amorphous organosilicate dielectric (SiCOH) containing one -CH3 group per silicon atom (simulated as Si22C22O33H66), reaction Si-CH3 + H2S → Si-SH + CH4 of one molecule with one Si-CH3 bond, one bond chosen for a low TS, 1.85 Å long, coordination 2 O + 2 C at the attacked Si and 3 H + 1 Si at the leaving C, angles to the bond at that C 111°, 111°, 113° by rev-vdW-DF2 on r2SCAN+rVV10 geometries (remark: the same calculation in r2SCAN+rVV10 missed its lab check on reaction energies; the glass is a bond-switching model) => reaction energy (relative to the gas-phase molecule and pristine glass, by-product in the gas phase, negative if exothermic) -0.67 eV
a-HfO2/1L-WSe2 heterostructure, O dangling bond (backed by two Hf) with Cl in place of the O (charge 0; 0.9 Å into the amorphous HfO2 from the interface; nearest its centre are Cl at 0.0 Å, Hf at 2.5 Å and Hf at 2.6 Å) in a stack by PBEsol on HSE06+D3(BJ) geometries (remark: atoms' shifts narrowly missed their lab check; one small model of the interface) => defect-induced Se 3d core-level binding-energy shift without final-state effects, for an individual atom 4.1 Å from the defect centre -0.03 eV
m-ZrO2, Ta–Ca complex (Ta_Zr–Ca_Zr), charge -2, spin 1/2, about C1 symmetry, nucleus: O with 1 Zr at 1.98 Å, 1 Ta at 2.00 Å and 1 Ca at 2.35 Å, 2.0 Å from the atom with the most spin by hybrid DFT (HSE06) => ¹⁷O A_iso 6.35 MHz, electron–nuclear dipolar coupling constant T for ¹⁷O (A∥ = A_iso + 2T) -2.29 MHz, ∫(ρ↑ − ρ↓) dV over the atom's Voronoi cell 0.034 electrons, Ns↑ − Ns↓ in the atom's PAW sphere -0.001 electrons, Np↑ − Np↓ in the atom's PAW sphere -0.005 electrons
pristine m-HfO2(-111) surface, band of the Hf-F stretch of F bonded to Hf and Mo (mixed with the symmetric Mo-F stretch of F bonded to Hf and Mo; the highest in wavenumber of 3 such; one mode per cell) at the reacting site after the step MoF6 → MoF5* + F*, supercell cross-section 1.3 nm² by r2SCAN+rVV10 (remark: such values missed their lab check in r2SCAN+rVV10; other bonds also changed, which the equation doesn't show; the product may have lower forms) => harmonic frequency ω 520 cm-1
α-cristobalite SiO2 (101) with silanol number αOH = 4.9 nm⁻² (single silanols), Te atom (in C5H14OSbSiTe; bonded to Si and Sb) of the adsorbed product of the step O-Sb(OEt)2* + Te(SiMe3)2 → O-Sb(OEt)(Te(SiMe3))* + SiMe3(OEt) (earlier: Sb(OEt)3 binds at O-H and loses OEt as EtOH), surface coverage 0.61 nm⁻² by r2SCAN on r2SCAN+rVV10 geometries (remark: the product may have lower forms) => ground-state QTAIM charge of Te -0.65 e
the reaction SiH3I* → SiH2I* + H* on Sc/Si-terminated ScSi(010) (axes c < a < b) by rev-vdW-DF2 (remark: this method missed its lab check; a pose with a barely broken bond is lower; the path may rise further; the barrier may be far too high, as the path may not begin at the reactant's lowest pose; it probably has a faster way to split; only an estimate, as no saddle converged) => barrier height from the adsorbed reactant to the transition state 1.19 eV
Ru2Al3 (space group I4/mmm, No. 139), W impurity, element-rich limits at μi = μi(pure element) or where a vacancy formation energy reaches zero, other compounds neglected by PBEsol on r2SCAN geometries (remark: the same calculation in r2SCAN missed its lab check; this route is in doubt) => activation energy for Ru-vacancy-mediated diffusion at equilibrium under Ru-rich conditions, referenced to the most stable site 8.03 eV, equilibrium activation energy Q for diffusion via Ru vacancies in the Al-rich limit, measured from its lowest-energy site 3.81 eV
wurtzite ZnO (space group P63mc), Na on Zn's site next to S on O's site, in its lowest form at each charge by hybrid DFT (HSE06) (remark: not checked against measurements) => algebraically smallest eigenvalue of Pij, the elastic dipole tensor, in the +3 charge state with EF at the valence-band edge (positive if the crystal expands) 22.8 eV, intermediate principal value of the elastic dipole tensor (positive = expansive) for charge state +3, Fermi level at the VBM 26.0 eV, largest elastic dipole eigenvalue at charge +3, Fermi energy at the valence-band maximum (positive if the lattice expands) 27.9 eV